crystal & symmetry & system & method & remark & formation energy [eV] \\
\hline
Al2PAs & R-3m & P(Al)[0] defect, pure-element reservoirs, 52-atom supercell & DFT (LDA) & doubtful: it includes the strain energy of another functional's geometry & 1.0 \\